DFT results

## initially unpassivated palladium (111) surface with oxygen adsorbed to an areal density of 7.6 atoms/nm², 0.79 nm² surface cell
RPBE//r2SCAN+rVV10 results
remark: a rebuilt layer, which a real surface needn't reach; its electronic state is in doubt; r2SCAN+rVV10 missed its lab check on level shifts; r2SCAN+rVV10's magnetism here may be an artefact
work function: 5.75 eV
work-function difference, modified minus unmodified surface: 0.72 eV